Computed values

Formula & Space group & Case & Functional & Remark & Result \\
\hline
ordered Ba$_{0.75}$Sr$_{0.25}$InN & I4mm, no. 107 & - & HSE06 & - & E$_f$ -0.34 eV per atom \\
ScSnTe & P4/nmm, no. 129 & under biaxial strain of +0.5% in the (001) plane & SevenNet-0 (machine-learned potential) & - & mean atomic volume 25.5 Å^3/atom \\
CoGaGe & F$\bar{4}$3m, no. 216 & - & r²SCAN & - & K$_0$ 141 GPa \\
In$_4$Al$_3$P$_6$As & Cm, no. 8 & - & LDA & - & CBM effective mass 0.11 m_e \\
RbTaF6 & Fm-3m & - & r²SCAN & doubtful: two programs disagree under PBEsol & softest optical mode frequency at q = 0 (negative if unstable) 15.98 cm⁻¹ \\
LiGaSi & P63/mmc & - & GGA-PBEsol & - & K$_0$ 47 GPa \\
Ga2Se3 & I41md & - & r²SCAN & - & a-axis length 7.121 Å; unit-cell parameter c 11.11 Å; mass density 4.439 g/cm^3; average distance from each atom to its closest neighbor 2.383 Å; distance from selenium to the closest atom in its first coordination shell 2.359 Å; largest Se–ligand distance in the first coordination shell 2.472 Å \\
KAgPo & P4/nmm, no. 129 & - & HSE06 & - & calculated minimum direct energy gap 0.761 eV; hole effective mass (harmonic mean over directions) 0.242 m_e \\